Task: estimate the PBEsol result for the (0001) face of GaNi6Co in P-6m2, hexagonal.
Answer: specific surface energy 1.93 J/m2